one H2 molecule on free-standing graphene with a single C vacancy, dissociated and chemisorbed / r2SCAN+rVV10 (remark: one such state, which may not be the lowest) / centre-of-mass distance to the sheet's mid-plane: 0.00 angstrom / lateral center-of-mass offset from the defect center: 0.27 angstrom / Bader charge of the molecule's atoms together: 0.20 e / shortest contact distance d_min from H in the molecule to C in the sheet: 1.08 angstrom / H-H distance between the molecule's formerly bonded atoms: 1.916 Å / maximum displacement of the membrane atoms: 0.56 angstrom
one H2 molecule on free-standing pristine monolayer InSe, in the physisorbed state / r2SCAN+rVV10 / centre-of-mass distance to the sheet's mid-plane: 5.65 angstrom / acute angle between the molecule's axis and the sheet's normal: 77 degrees / net charge of the molecule from Bader analysis: 0.00 e / shortest contact distance d_min from H in the molecule to Se in the sheet: 3.47 angstrom / H-H bond length in the molecule: 0.743 Å / maximum displacement of the membrane atoms: 0.01 angstrom